First-principles data

We ran r²SCAN ΔSCF on r²SCAN+rVV10 geometries on a surface Ru atom (bonded to 2 H, 6 Al and 4 Ru; 0.1 Å above the adsorbate-free surface's top heavy atom) beside reacted CoCp2 (split into C10H8Co (on Ru) and 2 × H (on Ru)) on clean RuAl(110) (coverage = 1.00/nm2) (remark: its lab check passed, but had no case like this; other products may be lower) and found that its core-level Ru 3d5/2 binding-energy shift (relative to the substrate's own line) is 0.19 eV, its initial-state part of the Ru 3d5/2 shift (relative to the substrate's own line) is 0.28 eV and its final-state (screening) part of the Ru 3d5/2 shift (relative to the substrate's own line) is -0.09 eV.